Calculations on Ca3BiTe4 (I4/mmm, No. 139) with r2SCAN+rVV10 yield a Bi–Te nearest-neighbor distance of 3.15 Å and a Ca–Te nearest-neighbor distance of 3.16 Å.

With DFT (r2SCAN), we obtain for Y2ZrSe5 (Pnma, No. 62) a Zr–Se nearest-neighbor distance of 2.64 Å and an Y–Se nearest-neighbor distance of 2.94 Å.

With DFT (r2SCAN), we obtain for Y6ZnSn2 (P-62m, No. 189) an Y–Zn nearest-neighbor distance of 2.97 Å and an Y–Sn nearest-neighbor distance of 3.18 Å.

Calculations on Tl2H2Se (C2/m) with r2SCAN+rVV10 yield a shortest H–H bond length of 0.75 Å and a Tl–Se nearest-neighbor distance of 3.00 Å.